## a-HfO2/a-InGaZn4O7 stack, Hf atom (bonded to 5 O at 1.94 to 2.19 Å; 0.6 Å into the amorphous HfO2 from the interface) in a stack
r²SCAN ΔSCF on HSE06 geometries results
remark: atoms' shifts narrowly missed their lab check; one small model of the interface; the frozen core made Hf's shifts 21% too large in test molecules
core-level Hf 4f binding-energy shift (relative to the mean line inside the amorphous HfO2): -0.30 eV

## Ti solute at the (11-23)[1-100] symmetrical tilt grain boundary in hcp Ru, solute swapped for a Ru atom 1.7 Å from the plane of the boundary, one per 0.83 nm² of boundary area
r2SCAN results
remark: this method missed its lab check
segregation energy from a substitutional site in bulk Ru (negative if bound): -0.38 eV

## isolated neutral Pd–Pd atom pair, pair energy minus the sum of the isolated-atom energies, lowest state found
scalar-relativistic CCSD(T) results
remark: not checked against measurements
interaction energy (0.4 Å apart): 5741.6 eV
interaction energy (0.5 Å apart): 3031.7 eV
interaction energy (0.6 Å apart): 1730.3 eV
interaction energy (0.7 Å apart): 993.1 eV
interaction energy (0.8 Å apart): 572.3 eV
interaction energy (0.9 Å apart): 342.2 eV

## reaction AlH(CH3CH(CH3)O)* → Al(CH3CH(CH3)O)* + H* on Al-terminated Al3Ti(110)
harmonic transition-state theory on RPBE//rev-vdW-DF2 results
log10 of the forward rate constant in s⁻¹ (200 °C): 6.9
log10 of the forward rate constant in s⁻¹ (300 °C): 8.2
log10 of the forward rate constant in s⁻¹ (400 °C): 9.0
log10 of the backward rate constant in s⁻¹ (300 °C, per site at unit coverages): 11.3

## beta-Si3N4, substitutional silver impurity at the silicon site, ground-state configuration in each charge state
HSE06 results
remark: the supercell may bias an open shell's anisotropy; not checked against measurements
lowest principal value of the elastic dipole (positive if it expands the crystal) (charge -2, Fermi level at the valence band top): 15.5 eV
middle principal value of the elastic dipole (positive if it expands the crystal) (charge -2, Fermi level at the valence band top): 27.4 eV
highest principal value of the elastic dipole (positive if it expands the crystal) (charge -2, Fermi level at the valence band top): 27.5 eV

## first transition state in the aqueous cleavage of the Si-O bond of Si(OH)3-OH by F⁻ with NH4⁺, 3 further explicit waters, etchant at 1 mol/L, its parts already together, associative path; at this point: Si-F forms
ωB97M-V/SMD//B3LYP-D4 results
Si-O Wiberg bond order (bond to the leaving group): 0.70
intrinsic atomic orbital charge on the central Si: 1.92 e
intrinsic atomic orbital charge on the leaving O: -0.90 e
Si-F Wiberg bond order (forming bond): 0.18

## HfF adsorbed on Hf/N-terminated HfN(100)
r²SCAN+rVV10//rev-vdW-DF2 results
remark: the same calculation in rev-vdW-DF2 missed its lab check; the program warned about an electronic state
formation energy (against Hf(s), HF(g) and H2(g)): -0.97 eV

## gas-phase reaction WO2Cl2 + N2H4 → WO2(NH2NH)Cl + HCl
ωB97X-D3(BJ) results
W-Cl distance (reacting bond in the first reactant): 2.25 Å
W-Cl Mayer bond order (reacting bond in the first reactant): 1.09
Hirshfeld charge on the W in the first reactant: 0.78 e
H-N distance (reacting bond in the second reactant): 1.02 Å
H-N Mayer bond order (reacting bond in the second reactant): 0.99